At the r2SCAN meta-GGA level, Ir6SnZn5 (space group Immm) shows a permittivity at 633 nm (ε1) of 1.8 and a permittivity at 633 nm (ε2) of 12.
According to r²SCAN+rVV10, AsSr (space group P-62m) has a gap slope with pressure of 10.4 meV/GPa, a calculated gap slope with log volume of -0.46 eV, a calculated least direct gap slope with log volume of -1.15 eV and a hydrostatic bulk modulus of 44.7 GPa.